Calculated properties

* a-InGaZnO4 at a low density of 4.75 g/cm³, O atom (bonded to 3 In and 1 Zn; 3.35 Å from the defect) at interstitial H (charge -1; as a hydroxyl; nearest metals In at 2.7 Å, In at 2.8 Å, In at 2.8 Å, Ga at 2.8 Å and Ga at 2.9 Å): HSE06 on r2SCAN geometries (remark: such values missed their lab check; a learned potential made the glass; it may ionize in a larger cell; metals trap two of the electrons, and in HSE06 such forms are almost never as stable as charge +1; includes a lasting rearrangement of the glass; the sign means little, as η is near 1) C_Q(¹⁷O) -1.73 MHz